Simulation summary

tetragonal CaLaRu2Sn2 [P4mm] (under biaxial strain of +4.5% in the (001) plane) was studied in HSE12s, where its theoretical band gap Eg equals 0.00 eV.

Within DFT-PBEsol, cubic Al4CdMgO8 [F-43m] is found to have an E_form of -2.76 eV atom⁻¹.